* RuW2NbO8 [Cmmm], +1.5% uniaxial strain along [001]: PBE (remark: doubtful) electronic density of states near the Fermi level (within about 0.4 eV) 0.329 states/eV per atom
* Au3Bi [Fm-3m]: r2SCAN (remark: doubtful) electronic density of states near the Fermi level (within about 0.2 eV) 0.408 states/eV per atom
* RuO2 [Fm-3m]: PBEsol energy difference ΔE vs. the rutile-type polymorph 167.0 meV atom⁻¹
* PbSrZr2O6 [P4mm]: SevenNet-0 (machine-learned potential) formation energy from the elements -2.84 eV per atom
* LaCuOS [P4/nmm]: PET-OMAD-S+D3(BJ) (machine-learned potential) (remark: without LO-TO splitting) highest Γ-point phonon frequency 408 cm-1
* Ge3SiO8 [C2/m], +2.25% shear strain between [100] and [010]: PET-OMat-S (machine-learned potential) energy difference ΔE with respect to the unstrained lattice 2.197 meV atom⁻¹, stress in shear 3.360 GPa
* aluminium diboride (AlB2) [P6/mmm, no. 191], +2.25% (10-10) biaxial strain: WC cell volume per atom 9.0 A^3/atom
* PbCd2S3 [Cc, no. 9]: RPBE average electron effective mass 0.76 m0
* YScN2 [P4/mmm]: MACE-MPA-0 (machine-learned potential) (remark: without LO-TO splitting) highest Γ-point phonon frequency 518 cm-1
* ZrSiCSn [R3m, no. 160]: rev-vdW-DF2 calculated band-gap energy 0.00 eV
* rhombohedral perovskite mercury titanate [R-3c, no. 167], uniaxial [1-100] strain of -2%: PET-MAD-S 1.6 (machine-learned potential) energy difference ΔE with respect to the unstrained lattice 3.446 meV atom⁻¹, applied uniaxial stress (σ > 0 for tension) -4.820 GPa
* Fe2CoNi [P4mm, no. 99], +1.5% strain along the [100] axis, no transverse cell relaxation: PBEsol total magnetic moment per atom 1.82 μB/atom